| formula | space group | theory | result |
|---|---|---|---|
| CsLu5Se8 | C2/m | HSE06 hybrid DFT | calculated bandgap energy 2.07 eV |
| BaF | Fm-3m | DFT (PBE) | density 5.46 g/cm3; energy relative to competing phases 412 meV/atom; E_coh per atom 4.03 eV atom⁻¹; electronic density of states at the Fermi level N(E_F) 0.64 per eV per atom |
| Co2Al3F15 | P2 | r2SCAN+U | magnetic moment 0.00 Bohr magnetons per atom |
| CsAgZrSe3 | Cmcm | r2SCAN meta-GGA | cell volume per atom 28.5 Å³/atom |
| Ag2BaO2 | I4_1/amd | HSE06 hybrid DFT | formation energy -1.13 eV atom⁻¹ |
| CsBaCl3 | Pnma | r2SCAN+rVV10 | cell volume per atom 35.2 Å³/atom |
| ordered Ba0.5Sr0.5RuO3 | I4/mmm | r2SCAN meta-GGA | formation energy -2.02 eV atom⁻¹ |
| BaPt2B2 | Fddd | r2SCAN meta-GGA | formation energy -0.52 eV atom⁻¹ |